Computed values

| compound | case | theory | remark | result |
|---|---|---|---|---|
| CH3C(CH3)NCCH3 adsorbed on Al-terminated Ni2Al3(10-11) | - | rev-vdW-DF2 | - | net atoms-in-molecules (AIM) charge of the adsorbate -1.62 e; ΔΦ upon adsorption (1 adsorbate per 1.21 nm²) -0.25 eV; largest harmonic frequency of the adsorbed species 3026 cm^-1 |
| WO2Cl2_ad on the Si termination of tetragonal WSi2(112) already bearing I adatoms at an areal density of 5.6 nm⁻² | supercell area of 1.24 nm² | rev-vdW-DF2 | the surface itself rearranges; the layer rearranges into a lower form than its reference; an adsorbed state may be short-lived; may include a further rebuilding of the surface | net atoms-in-molecules (AIM) charge of the adsorbate -2.73 e; adsorbate-induced work function change -0.01 eV; largest harmonic frequency of the adsorbed species 648 cm^-1 |
| PF adsorbed on Si-terminated Mo5Si3(110) | - | rev-vdW-DF2 | - | net atoms-in-molecules (AIM) charge of the adsorbate -0.46 e; ΔΦ upon adsorption (1 adsorbate per 1.01 nm²) 0.34 eV; largest harmonic frequency of the adsorbed species 659 cm^-1 |
| CCCHO adsorbed on Ir(100) | - | rev-vdW-DF2 | - | net atoms-in-molecules (AIM) charge of the adsorbate -0.89 e; ΔΦ upon adsorption (1 adsorbate per 1.19 nm²) -0.28 eV; largest harmonic frequency of the adsorbed species 3030 cm^-1 |
| AlH(CH3) on Al-terminated RuAl(100) with 1.9 preadsorbed PF3 per nm² | supercell area of 1.07 nm² | rev-vdW-DF2 | - | net atoms-in-molecules (AIM) charge of the adsorbate 0.37 e; adsorbate-induced work function change -0.15 eV; largest harmonic frequency of the adsorbed species 3028 cm^-1 |
| Si2Cl6 on Si-terminated CoSi2(111) with 1.8 preadsorbed PF3 per nm² | supercell area of 1.12 nm² | rev-vdW-DF2 | - | net atoms-in-molecules (AIM) charge of the adsorbate -0.03 e; adsorbate-induced work function change -0.15 eV; largest harmonic frequency of the adsorbed species 589 cm^-1 |
| EtSH adsorbed on 4H-SiC(000-1), with one H on each top C atom | adsorbed without dissociation, 1.02/nm² | r²SCAN+rVV10 | - | net QTAIM charge of the adsorbate -0.01 e; shift in the local vacuum level above the surface upon adsorption 0.24 eV |
| BOC(CH3)(CHC(CH3)(O)) adsorbed on the Rh(100) surface | - | rev-vdW-DF2 | - | net atoms-in-molecules (AIM) charge of the adsorbate -0.27 e; ΔΦ upon adsorption (1 adsorbate per 1.16 nm²) -0.46 eV; largest harmonic frequency of the adsorbed species 3029 cm^-1 |
| acetic acid adsorbed on AlN(0001), with three F for every four top Al atoms | adsorbed without dissociation, 1.00/nm² | r²SCAN+rVV10 | the slab has an unscreened polarization field; a bond of the surface opens | net QTAIM charge of the adsorbate -0.03 e; shift in the local vacuum level above the surface upon adsorption -0.29 eV |
| NO adsorbed on Mo(110) precovered with 1.1 PhMe per nm² | supercell area of 1.75 nm² | rev-vdW-DF2 | - | net atoms-in-molecules (AIM) charge of the adsorbate -1.45 e; adsorbate-induced work function change 0.07 eV; largest harmonic frequency of the adsorbed species 623 cm^-1 |
| Zr(C2H5)F3 on the Al-terminated (110) surface of D0₂₃ ZrAl3 | - | rev-vdW-DF2 | - | net atoms-in-molecules (AIM) charge of the adsorbate -1.77 e; ΔΦ upon adsorption (1 adsorbate per 1.47 nm²) -0.26 eV; largest harmonic frequency of the adsorbed species 2983 cm^-1 |
| SiH3SiH2SiH2 adsorbed on Ru/Si-terminated CsCl-type RuSi(110) precovered with 3.1 PF3 per nm² | supercell area of 0.97 nm² | rev-vdW-DF2 | an adsorbate has partly split | net atoms-in-molecules (AIM) charge of the adsorbate 0.43 e; adsorbate-induced work function change -0.34 eV; largest harmonic frequency of the adsorbed species 2195 cm^-1 |
| hexafluorobutadiene adsorbed on amorphous HfO2 with 6.7 F per nm² | adsorbed without dissociation, 0.84/nm² | r²SCAN+rVV10 | one small patch, and a learned potential made the glass; the surface is metastable, as it has a lower form | net QTAIM charge of the adsorbate 0.02 e; shift in the local vacuum level above the surface upon adsorption -0.82 eV |
| H2 on Ru(10-15) precovered with 2.4 ethylbenzene molecules per nm² | 1.69 nm² cell, PhEt: ethylbenzene | rev-vdW-DF2 | an adsorbed state may be short-lived; it may split as it lands | net atoms-in-molecules (AIM) charge of the adsorbate 0.00 e; adsorbate-induced work function change 0.00 eV; largest harmonic frequency of the adsorbed species 4267 cm^-1 |
| WCl5 on the bare copper (100) surface | adsorbed without dissociation, 0.99/nm² | r²SCAN+rVV10 | - | net QTAIM charge of the adsorbate -1.12 e; work function shift upon adsorption 0.98 eV; adsorbate magnetic moment, Hirshfeld spin analysis, magnitude 2.23 μ_B |
| MoF5 adsorbed on H-precovered (14.8 nm⁻²) Si-terminated Mo3Si(110) | supercell area of 1.35 nm² | rev-vdW-DF2 | the layer rearranges into a higher form than its reference, and a lower one may exist; it may split as it lands | net atoms-in-molecules (AIM) charge of the adsorbate -2.16 e; adsorbate-induced work function change 0.37 eV; largest harmonic frequency of the adsorbed species 616 cm^-1 |